We ran rev-vdW-DF2 on the reaction Hf(cyclo[CCHCHCHCH])CpCl* → Hf(cyclo[CCHCHCHCH])(Cp)* + Cl* on Hf/N-terminated HfN(100) and found that its Hf-Cl bond length in the transition state (breaking bond) is 3.64 Å, its TS imaginary mode frequency with a frozen slab (absolute value) is 59 1/cm, its q_Bader(ads) at the TS is -1.04 e and its zero-point energy correction to the forward activation energy is 0.05 eV.
We ran ωB97M-V//r2SCAN+rVV10 on the ligand transfer F* + BCl3 → Cl* + BFCl2, which hands Cl to a top Al atom (originally bonded to 5 F) on α-AlF3 (11-20) surface (surface unit cell of 1.39 nm²) (remark: r2SCAN+rVV10 missed its lab check on barriers; a lower path may exist) and found that its barrier height measured from the adsorbed state is 0.33 eV, its transition-state energy relative to the separated reactants is -0.96 eV, its reverse activation energy from the adsorbed products is 0.10 eV and its max_(i<j) (E_j − E_i) along the reaction path, including desorption is 0.92 eV.
When the band of the antisymmetric N-H stretch of weakly hydrogen-bonded NH2 bonded to Si (5 modes per cell) at the reacting site before the step Ru(dmbd)(CO)3 → Ru(dmbd)(CO)2* + CO (dmbd = 2,3-dimethylbutadiene) on β-Si3N4(0001) surface terminated with 6.0 NH2 and 6.0 NH per nm² (1.5 nm² supercell) is calculated with DFT-PBEsol, the mean length of the bonds involved in the stretch is 1.023 Å.
When the C_i-Al_C complex in diamond (C) (charge 0, spin 1/2, about C1 symmetry, nucleus: C with 4 C at 1.52 to 1.56 Å, 2.26 Å from the atom with the most spin) is calculated with DD-PBE0 on HSE06 geometries, the isotropic ¹³C hyperfine coupling constant is 39.4 MHz, the ¹³C anisotropic hyperfine parameter b (A∥ = a + 2b) is 3.92 MHz and the Voronoi atomic spin population ρ is 0.034 electrons.
When interstitial hydrogen near the interfaces of a HfO2/SiO2 bilayer dielectric on Si(001) (within the amorphous SiO2 layer, 1.3 Å from its boundary with the upper (001) face of Si (interface 1), q = +1: bound to 1 Si, q = -1: bound to 1 Si) is calculated with DFT-HSE06 (remark: one site in one model), the total spin magnetisation in charge state -1 is 0.00 μ_B, the d_min of the H atom (bond to Si, q = -1) is 1.464 Å and the net atomic charge on the H atom from IAO population analysis, charge state -1 is -0.18 e.
We ran rev-vdW-DF2 on the reaction HCOOH* → HCOO* + H* on Ir(111) precovered with 3.9 CO per nm² (1.03 nm² cell) (remark: this method missed its lab check on clean surfaces' barriers) and found that its E_a from the adsorbed reactant is 0.47 eV, its reverse reaction barrier with respect to separately adsorbed products is 0.90 eV and its ΔΔE_TS (covered − clean, each vs. gas phase) is 0.15 eV.
We ran DFT-HSE06 on an N dangling bond with three Ga back bonds close to the interface of HfO2 on (0001) GaN (1.2 Å into the GaN from interface 2, the N face, (000-1), of GaN against HfO2, total charge +1, reaction: among the atoms of N-H + H on an anion, a step that breaks N-H and O-H and forms N-H and O-H) (remark: one path at one site in one model; not checked against measurements) and found that its E_FS − E_IS is 0.00 eV.
We ran HSE06 on r2SCAN geometries on a Ga atom (bonded to 5 O; to 6 O without the defect; 3.54 Å from the defect) at interstitial H (charge -1; as H on metal; nearest metals Zn at 1.8 Å, In at 1.8 Å, In at 2.7 Å, Zn at 3.3 Å and Zn at 3.3 Å) in amorphous In-Ga-Zn oxide (In:Ga:Zn = 3:2:1) (remark: such values missed their lab check; a learned potential made the glass; usually not the lowest form at this charge) and found that its ⁷¹Ga quadrupolar coupling constant C_Q is -25.2 MHz.
We ran DFT-r2SCAN on the W_i defect in B-Nb2O5 (remark: the guest may have taken a host atom's site) and found that its Bader charge of the W atom in charge state +6 is 3.23 e and its Bader charge of the W atom in charge state +4 is 2.78 e.
When the etch step (*Si)GeF3 + HF(g) → *SiH + GeF4(g) (HF breaking the last Ge-Si back bond; once the site has reacted with 2 F2) on fluorine-passivated Si0.5Ge0.5(100)-2×1 surface with a single F bonded to every dimer atom (at the Ge that starts bonded to F at 1.70, F at 1.76, F at 1.76, F at 2.27 and Si at 2.37 Å, whose 2.37 Å bond breaks, 1.22 nm² cell) is calculated with transition-state theory on HSE06-D3(BJ)//r2SCAN+rVV10 (remark: r2SCAN+rVV10 missed its lab check on barriers; one random arrangement of the alloy), the log10 of the reaction rate per free site in s⁻¹ from the gas phase at 1 Torr and 25 °C is -26.8, the log10 of the reaction rate per free site in s⁻¹ from the gas phase at 1 Torr and 250 °C is -14.2, the log10 of the reaction rate per free site in s⁻¹ from the gas phase at 1 Torr and 600 °C is -7.4, the log base 10 of the per-second reaction rate constant of the adsorbed species at 25 °C is -20.6 and the log base 10 of the per-second reaction rate constant of the adsorbed species at 250 °C is -6.5.
When interstitial H near the interface of GeO2 on Ge(001) (0.3 Å into the amorphous GeO2 from interface 2, bonded to 1 O at charge +1, bonded to 1 O at charge -1) is calculated with DFT-HSE06 (remark: one site in one model; includes a wider rearrangement of the stack; the H stays a proton, with its electrons on the stack's own atoms; this method missed its lab check), the ε(+1/-1) − E_VBM, Ge is 0.66 eV, the trap level depth E_c − E_t for the +1/-1 transition, relative to E_c of germanium is 0.01 eV, the Fermi level above the amorphous GeO2 VBM at which charge states +1 and -1 have equal formation energy is 3.84 eV and the trap depth below the conduction band of amorphous GeO2, +1/-1 transition is 1.35 eV.
We ran HSE06 on r2SCAN geometries on an O atom (bonded to 1 Ga and 3 Zn; 3.80 Å from the defect) at interstitial H (charge +1; as a hydroxyl; nearest metals Zn at 2.5 Å, In at 2.5 Å, In at 2.8 Å, In at 2.9 Å and Ga at 2.9 Å) in a-InGaZnO (In:Ga:Zn = 3:1:2) (remark: such values missed their lab check; a learned potential made the glass) and found that its ¹⁷O quadrupole coupling C_Q (eQV_zz/h) is -3.14 MHz.